Simulation summary

formula & symmetry & method & result \\
\hline
monoclinic Ca$_{2}$VN$_{3}$ & No. 15 & HSE06 & calculated least direct gap 2.83 eV; calculated band gap with spin-orbit coupling 2.74 eV \\
AgCoF3 & P-1 & HSE06 & calculated least direct gap 3.01 eV \\
monoclinic Rb$_{2}$BiUTe$_{4}$ & No. 10 & r2SCAN+rVV10 & calculated least direct gap 0.33 eV; calculated band gap with spin-orbit coupling 0.00 eV \\
monoclinic SrAg$_{2}$GeF$_{8}$ & No. 10 & HSE06 & calculated least direct gap 3.70 eV; calculated band gap with spin-orbit coupling 3.66 eV \\